Simulation summary

BaN3Br [P2_1/m]; HSE06; mean distance from Br to its 16 nearest neighbours 3.568 Å